First-principles data

formula & space group & method & hole mass (harmonic mean over directions) [m_e] \\
\hline
tetragonal CuInGa$_{4}$Se$_{8}$ & P$\bar{4}$2m, no. 111 & r²SCAN & 1.139 \\